First-principles data

Crystal; Symmetry; Case; Functional; Remark; Hole conductivity effective mass (directional harmonic mean) [m0]
C16H4Cl4N4; P-1; at 1 GPa; r2SCAN+D3(BJ); doubtful; 1.372
wolframite-type magnesium molybdate; -; -; AM05; -; 2.932